DFT results

Q: What does r2SCAN meta-GGA give for Pt5CuAg2 in I4/mmm?
A: The volume is 15.3 Å³/atom.